Heusler Ru2MnSi in Fm-3m, transition: Néel | PBE linear response, Monte Carlo | Néel temperature from linear-response theory 339 K [observed: Néel temperature 313 K (L21)]
AlCrO3 in R-3, transition: Néel | r2SCAN linear response, Monte Carlo | Néel temperature from linear-response theory 207 K